{"compound": "InGaZnO4 in the amorphous phase", "system": "Ga atom (neighbours O at 1.82, 1.83 and 1.84 Å; H at 1.60 Å; nearest metal Ga at 2.84 Å; 1.6 Å from the defect) at an O vacancy holding one H (charge -1; as H on metal; the missing O was bonded to 1 Ga and 2 Zn; nearest metals Zn at 1.9 Å, Ga at 2.0 Å, Zn at 2.1 Å, Ga at 2.6 Å and Zn at 2.9 Å)", "method": "r2SCAN ΔSCF", "remark": "not checked against measurements; a learned potential made the glass; metals trap two of the electrons, and in HSE06 such forms are almost never as stable as charge +1; includes a lasting rearrangement of the glass; without the cell's charged background, about 0.2 eV higher per unit of positive charge", "core-level Ga 2p binding-energy shift (relative to its element's mean in the defect-free film) [eV]": -0.09}
{"compound": "Ga2O3 in the amorphous phase", "system": "Ga atom (with a share of the trapped electrons; neighbours O at 1.90, 1.90, 1.92 and 2.25 Å; nearest metal Ga at 2.48 Å; 1.78 Å from the defect) at an O vacancy (charge 0; the missing O was bonded to 4 Ga; nearest metals Ga at 1.5 Å, Ga at 1.8 Å, Ga at 2.3 Å, Ga at 2.3 Å and Ga at 3.4 Å)", "method": "HSE06 ΔSCF on r2SCAN geometries", "remark": "not checked against measurements; a learned potential made the glass", "core-level Ga 2p binding-energy shift (relative to its element's mean in the defect-free film) [eV]": -0.67}